Computed values

r²SCAN run on Y6Zn2Sb (Immm) finished: color coordinate L* = 76, color coordinate a* = 2, color parameter b* = 6, chroma C* = 6
r²SCAN run on YScMgRu (P4mm) finished: color coordinate L* = 79, color coordinate a* = -2, color parameter b* = 6, chroma C* = 7